compound	symmetry	method	bulk elastic modulus [GPa]
AlReGe	P4/nmm, tetragonal	r²SCAN	206
MgScB4	Pmmm, orthorhombic	r²SCAN	175